Computed values

Ti5AuGa4 (P4/mmm)
functional: r2SCAN
atomic volume: 15.7 Å3/atom